Simulation summary

Compound, Symmetry, Functional, Computed band-gap energy [eV]
Sc2IrCrO8, Cmmm, MS-B86bl, 0.0